With DD-PBE0 on HSE06 geometries, we obtain for the O self-interstitial next to W substituting for Hf in baddeleyite-type HfO2 (charge -1, spin 1/2, about C1 symmetry, nucleus: W with 8 O at 1.96 to 2.33 Å, part of the defect and with the most spin) (remark: transition-metal guests' couplings missed their lab check; much of the isotropic part may be the PAW potential's error; the PAW potential made test molecules' isotropic parts too large; the orbital term is left out, and may be large; the isotropic part lacks core polarization) an isotropic component of the ¹⁸³W hyperfine interaction of -182 MHz.
With HSE06 ΔSCF on r2SCAN+rVV10 geometries, we obtain for an O atom (in a molecule with no bond to the surface; bonded to C and Si; accepting an H bond from O; one of 2 alike) of intact adsorbed SiHMe(OEt)2 on SiO2(101) (α-cristobalite, single SiOH: 4.9 nm⁻²) (surface coverage 0.61 nm⁻²) (remark: its lab check passed, but had no case like this) an O 1s BE (vs. E_vac of the adsorbate-free surface, one-point calibration to experiment) of 538.17 eV and a binding energy offset of the oxygen 1s photoemission peak from the substrate's own peak of 0.22 eV.